[GGA-PBEsol] Fe-Co-Pd compound FeCoPd in No. 107, (100) face, 4.3 Å film (remark: doubtful: it includes the strain energy of another functional's geometry): surface energy σ = 2.2 J/m2
[r²SCAN] δ′-dititanium nitride: DOS near EF (about ±0.4 eV) = 0.444 states/eV per atom
[RPBE] Ga5InS3Se3, isolated sheet: mixing energy relative to isostructural In2SeS and Ga2SeS sheets = 9.000 meV per atom
[HSE06@PBE] 1T-tin diselenide in No. 164, isolated sheet, 4 layers: theoretical lowest direct bandgap = 1.491 eV [expt.: bulk SnSe2 (CdI2 type, P-3m1): smallest direct gap = 1.62 eV (single crystal, 300 K, forbidden direct transitions, optical absorption edge)]
[HSE06@PBE] 4H-silicon carbide in No. 186: theoretical lowest direct bandgap = 4.408 eV [expt.: SiC (cubic, F-43m): smallest direct gap = 6.0 eV (300 K)]
[PBE+U] rutile (titanium dioxide), (101) face, 9.9 Å film: electron affinity (EA) = 4.0 eV [expt.: TiO2 (rutile, P42/mnm): electron affinity = 3.9 eV (approximate)]
[WC] Li6CdTl5 in P3m1, Al substituting for Li (site 6 of 6), 4.17% Al: DOS near EF (about ±0.4 eV) = 0.342 states/eV per atom
[DFT-LDA] IrNiSi2 (iridium nickel silicide) in No. 26 (remark: doubtful: it includes the strain energy of another functional's geometry): formation energy from the elements = -0.6 eV atom⁻¹
[PBE0] Ga2In2P3Sb in No. 35: theoretical energy gap = 1.5 eV
[PET-OMAD-S (machine-learned potential)] GeS4Sc2 in No. 119: V/N = 20 Å^3/atom
[revPBE] BCa3N3 in No. 123, (110) face, 7.6 Å film: electron affinity (EA) = 1.2 eV
[GGA-PBE] Au-Ag-Al compound AuAgAl in No. 160, (11-20) face, 5.9 Å film (remark: doubtful: it includes the strain energy of another functional's geometry): surface energy σ = 0.9 J/m2